Cs₂Na₂B₁₀O₁₇ in C2/c, monoclinic | r²SCAN | B0 37 GPa